First-principles data

At the HSE06 level, iridium at an interstitial site in gallium nitride (GaN) (in its lowest form at each charge) (remark: not checked against measurements) shows a charge-state +3 relaxation volume, Fermi level pinned to the valence band edge of 16.4 Å³, a relaxation volume of the defect with charge +3, electron chemical potential at the CBM of 34.7 Å³, a change in formation energy per unit tensile biaxial strain in the (001) plane for charge state +3 with the Fermi level at the valence band maximum of -462 meV/% and a ∂E_form/∂ε for [100] uniaxial loading with free lateral relaxation, tensile strain positive, charge +3, Fermi energy at the VBM of -157 meV/%.
At the ωB97M-V//r2SCAN+rVV10 level, the reaction O-H* + MoO2(acac)2 → O-MoO(OH)(acac)2* (MoO2(acac)2 = bis(acetylacetonato)dioxomolybdenum) on a-WO3 with 4.1 OH/nm² (W native oxide model) (1.46 nm² cell) (remark: r2SCAN+rVV10 missed its lab check on barriers; a lower path may exist; one patch of a glass that a learned potential made) shows an activation barrier from the adsorbed state of 0.79 eV and an energy of the transition state with respect to the separated reactants of -0.61 eV.
According to optB88-vdW on rev-vdW-DF2 geometries, an ordered monolayer of the phosphonic acid C11H25O3P (R-PO(OH)2 → RPO3H* + ½ H2, R = undecyl) on adsorbate-free Ru(0001) surface (remark: this kind of calculation missed its lab check) has a coverage Γ of lowest E per molecule (tested at 3.17, 3.97 and 4.54) of 4.54 molecules/nm².
According to HISS, a vacancy of Ga in β-Ga2O3 (C2/m) (on the Ga site with 4 O neighbours at a mean 1.84 Å, net spin 2 μB at charge -1 and 1 μB at charge -2, in a metastable form at charge -2) (remark: one charge is never the lowest (negative U); the host also self-traps holes; from an extrapolated curve; such barriers missed their lab check, and real ones can be far lower) has a classical hole capture barrier at charge -2 from the configuration coordinate diagram of 0.46 eV.
At the transition-state theory on rev-vdW-DF2//r2SCAN+rVV10 level, the reaction N-H* + HfCl4 → N-HfCl3* + HCl at a full inhibitor layer of 1,2-ethanedithiol (bound by ethanedithiol + NH2* → C2H5S2* + NH3; 3.4 per nm²), less one molecule per cell, on a-Si3N4 with 4.3 NH2/nm² and 4.3 NH/nm² (1.16 nm² cell, gas at 10 Pa) (remark: not checked against measurements; a lower path may exist; an unconfirmed saddle; its edge-sharing tetrahedra may be unusually reactive; one patch of a glass that a learned potential made; other bonds change too; the reference layer relaxed to a lower form; the slab has a lower form; with estimated vibrations) shows a log10(r_net / s⁻¹) per site at 150 °C, competing reactions neglected of -7.2, a log10(r_net / s⁻¹) per site at 250 °C, competing reactions neglected of -6.2 and a log10(r_net / s⁻¹) per site at 350 °C, competing reactions neglected of -5.5.
According to scalar-relativistic LDA, a free pair of neutral phosphorus and lanthanum atoms (lowest electronic state found, relative to the separate atoms) (remark: not checked against measurements) has a V(r = 0.25 Å) of 8768.7 eV, a V(r = 0.3 Å) of 5807.4 eV, a V(r = 0.35 Å) of 3913.0 eV, a V(r = 0.4 Å) of 2728.9 eV, a V(r = 0.45 Å) of 1974.0 eV and a V(r = 0.5 Å) of 1472.9 eV.
According to r²SCAN, an O atom (neighbours Zn at 1.89 Å (which has 4 O), Zn at 1.91 Å (4 O), Zn at 2.07 Å (3 O), In at 2.21 Å (7 O); 2.88 Å from the defect) at an O vacancy (charge 0; the missing O was bonded to 1 In and 3 Zn; nearest metals In at 1.5 Å, Zn at 1.5 Å, Zn at 2.4 Å, Zn at 2.9 Å and In at 3.5 Å) in In-Ga-Zn oxide (amorphous, 5:1:6 metal atomic ratio) (remark: such values missed their lab check; a learned potential made the glass; it may ionize in a larger cell; the sign means little, as η is near 1) has a ¹⁷O quadrupolar coupling constant C_Q of 2.51 MHz and a quadrupole asymmetry parameter η of 0.93.
At the HISS level, an arsenic atom occupying an oxygen lattice site in quartz (SiO2) (#154) (net spin 0 μB at charge +3 and 1 μB at charge +2) (remark: it has rearranged away from the named sites; an unsure charge correction; a lower state was found; this method missed its lab check) shows a charge-state transition level (3+/2+) referenced to the VBM of 1.83 eV and a charge-state transition level (3+/2+) under the CBM of 7.15 eV.
According to ωB97M-V//r2SCAN+rVV10, the reaction O-H* + Hf(MeCp)2Me(OMe) → O-Hf(MeCp)2Me* + MeOH (Hf(MeCp)2Me(OMe) = methoxo(methyl)bis(methylcyclopentadienyl)hafnium) at a full inhibitor layer of butylphosphonic acid (bound by BuPO3H2 + OH* → PC4H10O3* + H2O; 3.3 per nm²) on non-crystalline HfO2 with 6.7 surface OH groups per square nanometer (1.19 nm² cell) (remark: not checked against measurements; a spectator ligand has slipped on or left its metal; one patch of a glass that a learned potential made) has a final-state energy with products adsorbed, relative to reactants at infinite separation of 2.10 eV and a reaction energy to the fully separated products, referenced to the separated reactants of 1.73 eV.
According to scalar-relativistic PBE0, a free pair of neutral chlorine and scandium atoms (lowest electronic state found, relative to the separate atoms) (remark: not checked against measurements) has a V(r = 1 Å) of 78.42 eV, a V(r = 1.1 Å) of 52.19 eV, a V(r = 1.2 Å) of 34.97 eV, a V(r = 1.3 Å) of 22.14 eV, a V(r = 1.4 Å) of 13.31 eV and a V(r = 1.5 Å) of 7.144 eV.
At the LAK on r2SCAN geometries level, an O atom (bonded to 2 In and 1 Zn; 2.11 Å from the defect) at interstitial H (charge -1; as a hydroxyl; nearest metals In at 2.5 Å, Zn at 2.7 Å, In at 2.7 Å, In at 2.8 Å and In at 3.1 Å) in In-Ga-Zn oxide (amorphous, 3:1:1 metal atomic ratio) (remark: such values missed their lab check; a learned potential made the glass; it may ionize in a larger cell; metals trap two of the electrons, and in HSE06 such forms are almost never as stable as charge +1; includes a lasting rearrangement of the glass; the sign means little, as η is near 1) shows a ¹⁷O quadrupolar coupling constant C_Q of 4.18 MHz.
At the r2SCAN+rVV10//rev-vdW-DF2 level, Al(C2H5)2Cl* → Al(C2H5)Cl* + C2H5* on Al/Ir-terminated IrAl(110) (remark: the same calculation in rev-vdW-DF2 missed its lab check) shows an activation energy from the adsorbed reactant of 0.09 eV and a transition-state energy relative to the gas-phase reactant of -2.33 eV.
According to r2SCAN+rVV10, H2O adsorbed on H-terminated 4H-SiC(000-1), with one H on each top C atom (coverage 1.02 per nm², intact) has a surface deformation energy of 0.01 eV, a deformation energy of the adsorbate of 0.00 eV, an interaction energy of the deformed adsorbate and surface of -0.17 eV, an Ec^nl contribution to E_ads of -0.08 eV, a zero-point vibrational energy difference upon adsorption of 0.04 eV and a highest-frequency harmonic mode of the adsorbate of 3879 cm^-1.
At the r²SCAN level, ScHCl (R-3m) (r2SCAN structure) (remark: without dispersion, so weakly bound layers or chains may lie too far apart) shows a ballistic-limit conductance per cross-sectional area, current crossing the (0001) plane of 0.00696 ×10¹⁵ S/m², a ballistic-limit conductance per cross-sectional area, current crossing the (10-10) plane of 0.129 ×10¹⁵ S/m², a ballistic-limit conductance per cross-sectional area, current crossing the (11-20) plane of 0.129 ×10¹⁵ S/m² and a ballistic-limit conductance per cross-sectional area, current crossing the (10-11) plane of 0.128 ×10¹⁵ S/m².
According to PBEsol on r2SCAN geometries, an aluminum atom occupying a silicon lattice site in nickel silicide (NiSi) (#62) (remark: not checked against measurements) has a dissolution energy of Al with elemental bulk Al and Si as reference states of 0.04 eV.
At the HSE06-D3(BJ)//r2SCAN+rVV10 level, the etch reaction AlF3(s) + 2 HCOOH(g) → AlF(HCOO)2(g) + 2 HF(g) of AlF3 (bulk) (R-3c) (remark: only r2SCAN+rVV10 has a lab check's verdict) shows an overall ΔE per removed atom of 2.92 eV.
At the r2SCAN+rVV10 level, a single Ir adatom on the Al(111) surface (remark: this method missed its lab check on metal adatoms; one such structure, met by chance) shows a ΔE_ads relative to the free atom, after incorporation into or rearrangement of the surface of -8.390 eV.
According to optB88-vdW//PBE0-D3(BJ), the gas-phase reaction SiF2(CH3)2 → C2H6 + SiF2 (remark: not checked against measurements) has a molar enthalpy of reaction at 298 K of 189.5 kJ mol⁻¹.
At the r²SCAN level, lutetium platinum phosphide (LuPtP) (#187) (r2SCAN structure) (remark: the lattice has imaginary phonons at 295 K in one or more functionals) shows a ρλ along the a axis at constant λ of 17.7 ×10⁻¹⁶ Ω m², a (ρ₀λ)_c, constant mean free path of 14.2 ×10⁻¹⁶ Ω m² and a ρ·λ (constant-MFP model, with ρ taken as 3/Tr σ) of 16.4 ×10⁻¹⁶ Ω m².
According to r2SCAN with semicore states, an O atom (bonded to 2 In and 1 Zn at 1.97 to 2.16 Å) in low-density amorphous structure of InGaZnO4 at 5.24 grams per cubic centimetre (defect-free, quenched sample 2) (remark: such values missed their lab check; a learned potential made the glass) has a ¹⁷O quadrupolar coupling constant C_Q of -5.95 MHz.
According to r2SCAN+rVV10//rev-vdW-DF2, the reaction CHC* → CH* + C* on Rh(211) (remark: not checked against measurements; the slab's lower magnetic state isn't used) has a ΔE of reaction with adsorbates at infinite separation of -0.16 eV.
At the r²SCAN level, an O atom (bonded to 3 In; 3.24 Å from the defect) at interstitial H (charge +1; as a hydroxyl; nearest metals In at 2.4 Å, In at 2.6 Å, In at 2.8 Å, In at 2.9 Å and In at 3.4 Å) in In-Ga-Zn oxide (amorphous, 3:1:2 metal atomic ratio) (remark: such values missed their lab check; a learned potential made the glass) shows a ¹⁷O quadrupolar coupling constant C_Q of 4.89 MHz and a quadrupole asymmetry parameter η of 0.46.
According to ωB97M-V//PBE0-D3(BJ), the gas-phase reaction SnCl3(OAc) → SnCl3 + OAc (remark: not checked against measurements) has a bond dissociation enthalpy, ΔH_298 of 359.8 kJ mol⁻¹, a ΔGr at 298 K and 1 bar of 303 kJ mol⁻¹, a ΔGr at 500 K and 1 bar of 263 kJ mol⁻¹ and a ΔGr at 700 K and 1 bar of 224 kJ mol⁻¹.
According to r²SCAN, Y-Ta co-doped m-Hf0.5Zr0.5O2 (P21/c), 6.25 cat% Y and 6.25 cat% Ta (clamped to the polar phase's (001) plane at 0% biaxial strain, in its own lowest orientation, one quasi-random Hf14Zr14Y2Ta2O64 cell) (remark: not checked against measurements) has a minimum pseudocubic lattice parameter of 5.061 Å, a pseudocubic lattice parameter bpc, with apc ≤ bpc ≤ cpc of 5.273 Å and a maximum pseudocubic lattice parameter of 5.297 Å.
At the r²SCAN level, wurtzite GaN co-doped with Ca (16.7% of cation sites) and Si (16.7% of cation sites) (stress-free, one quasi-random Ga32Ca8Si8N48 cell) (remark: not checked against measurements) shows a longitudinal wave velocity along the c axis at constant electric displacement of 7.53 km/s.
At the PBE0-D3(BJ) level, gaseous In(tBu)3 shows a molecular dipole moment of 0.13 D, an orbital energy of the HOMO of -5.92 eV, a computed HOMO–LUMO gap of 4.85 eV, a zero-point vibrational energy (ZPVE) of 946.5 kJ mol⁻¹, a S°(298 K) of 591 J/(mol K) and an ω of the strongest IR band (harmonic) of 2979 cm^-1.
According to CCSD(T)//ωB97X-D3(BJ), the gas-phase dissociation Rh(PMe3) → Rh + PMe3 (remark: not checked against measurements; a ground state's spin is unsure; an atom's spin-orbit lowering may be too small) has a BDE at 0 K of 2.26 eV.
According to LDA on r2SCAN+rVV10 geometries, Gd-doped 180° (010) domain wall (Gd on the Zr site) in the polar orthorhombic Pca2_1 phase of ZrO2 (with the tetragonal pattern reversed and the polar layers in register, which is locally Pbca, charge -1, defect at (0, 0, 0) of the non-polar parent's cell, one defect per 54 Å² of wall, wall moving with oxygen crossing the cation plane) (remark: not checked against measurements; uncorrected for its images' field, which can attract the wall) has a barrier to the wall stepping through the defect in the more favourable direction of 0.710 eV, a ΔE‡ of the domain-wall step through the defect, harder direction of 0.760 eV, an overall DW propagation barrier across the defect site (easier direction) of 0.746 eV and an overall barrier to wall passage through the defect, higher-barrier direction of 0.791 eV.
At the transition-state theory on rev-vdW-DF2//r2SCAN+rVV10 level, bis(cyclopentadienyl)dihydridomolybdenum adsorbed on a full inhibitor layer of acetic acid (bound by AcOH + OH* → C2H3O2* + H2O; 5.4 per nm²) on non-crystalline Al2O3 with 7.2 surface OH groups per square nanometer (1.11 nm² cell) (remark: not checked against measurements; one patch of a glass that a learned potential made; the reference layer relaxed to a lower form; the slab has a lower form; with estimated vibrations) shows an Arrhenius Ea for molecular desorption at 250 °C of 0.43 eV, a common logarithm of k_des in s⁻¹ for the molecularly adsorbed species leaving intact at 150 °C of 11.9 and a common logarithm of k_des in s⁻¹ for the molecularly adsorbed species leaving intact at 250 °C of 12.9.
According to PBEsol + Boltzmann transport, hcp Ru(0001) under a thin melt-quenched SiO2 layer deposited with about 4 extra O atoms per nm² (layer of 42 atoms per nm², mean of 2 samples, 101 Å² surface cell) (remark: the same calculation in r2SCAN missed its lab check; a learned potential made the layer) has a complement of the specularity parameter, 1 - p (0 for specular scattering) of 0.635 and a thickness-normalized surface resistivity contribution, Δρ·t per surface, thick film of 4.57 μΩ cm nm.
According to ωB97M-V//ωB97X-D3(BJ), gas-phase negative ion formation via e⁻ + HCOCl → CHCl⁻ + O (remark: not checked against measurements) has a thermochemical threshold at 0 K of 6.56 eV.
At the PBEsol (partly with r2SCAN force constants) + T-matrix and Boltzmann transport level, a manganese atom occupying an indium lattice site in indium phosphide (InP) (charge -1, 5 unpaired electrons, no free-carrier scattering) (remark: the same calculation in r2SCAN missed its lab check on dopants that give free carriers; the defect's scattering is probably a little low; leaves out scattering by the defect's spin or reorientation; the change in the bonds probably reaches beyond the atoms calculated) shows a κ_lat(300 K) at a defect concentration of 1×10¹⁷ cm⁻³ of 51.1 W/m-K, a kL (300 K, defect conc. 1e18 cm⁻³) of 50.5 W/m-K, a κL at 300 K with 1 × 10¹⁹ defects/cm³ of 45.9 W/m-K, a κ_latt(300 K) at a defect concentration of 1×10²⁰ cm⁻³ of 28.8 W/m-K and a kL (300 K, defect conc. 1e21 cm⁻³) of 12.7 W/m-K.